Simulation summary

| crystal | space group | method | bulk modulus K [GPa] |
|---|---|---|---|
| rhombohedral Zr₅Ga₂C₃ | R3̄m | r²SCAN | 147 |
| orthorhombic RuSb | Pnma | GGA-PBEsol | 165 |
| monoclinic TiV₂O₆ | Cm | r2SCAN+U | 151 |
| orthorhombic ScVP | Pnma | r²SCAN | 137 |
| monoclinic Ag₂ZnSiTeSe₃ | Cm | r²SCAN | 53 |
| orthorhombic La₃RhSn | Pnma | r²SCAN | 48 |
| orthorhombic CdZn₂Te₃ | Imm2 | r2SCAN+rVV10 | 49 |
| monoclinic FeNbO₄ | C2/m | r2SCAN+U | 177 |
| monoclinic ordered Hg₀.₄Cd₀.₄Zn₀.₂Se | C2 | r2SCAN+rVV10 | 56 |
| orthorhombic K₂CuTaSe₄ | Fddd | r²SCAN | 20 |
| monoclinic BaMgCoN₂ | C2/m | r²SCAN | 63 |
| trigonal La₂Al₇ | P3̄m1 | r²SCAN | 73 |